Computed values

Q: What does GGA-PBEsol give for ScGaAl2O6 (R3) (+1% uniaxial strain along [0001])?
A: The electron effective mass is 0.45 m_e.

Task: estimate the GGA-PBE result for tetragonal SrFeCO2 (P4/mmm) (uniaxially strained by +0.75% along [001]).
Answer: cell length a 4.042 angstrom, unit-cell parameter c 3.675 angstrom, mass per unit volume 5.185 g cm⁻³, average nearest-neighbor distance 2.090 angstrom, shortest bond length from Sr to its first coordination sphere 2.731 angstrom and largest Sr–ligand distance in the first coordination shell 2.858 angstrom

Task: estimate the DFT-LDA result for NbTiSiGe (Pm).
Answer: atomic volume 15.1 A^3/atom

Task: estimate the GGA-PBEsol result for monoclinic Co3Ni2Si10 (C2/m) (-1.5% equibiaxial strain in (001)).
Answer: atomic volume 12.4 A^3/atom

Task: estimate the GGA-PBEsol result for orthorhombic CaTi2S4 (Imma).
Answer: electronic DOS in a window of about ±0.4 eV centered on the Fermi energy 0.639 states/eV per atom, degree of spin polarisation around EF 55.41 %, largest local spin magnetic moment μ_spin 0.777 μB and ΔE relative to P2/m 224.9 meV per atom

Q: What does GGA-PBE give for tetragonal PbNaO2 (P4/mmm)?
A: The atomic volume is 14.3 A^3/atom.

Q: What does r²SCAN give for monoclinic Na2LaYO4 (C2/m) (uniaxially strained by -3% along [100], zero transverse strain)?
A: The strain energy per atom is 4.480 meV per atom and the uniaxial normal stress (compression negative) is -3.142 GPa.

Task: estimate the GGA-PBEsol result for tetragonal KFeF3 (P4/mmm).
Answer: electronic DOS in a window of about ±0.4 eV centered on the Fermi energy 0.666 states/eV per atom and largest local spin magnetic moment μ_spin 3.516 μB
Measurements on KFeF3 (perovskite, Pm-3m) find an ordered moment of 4.4 μB (for Fe, neutron diffraction).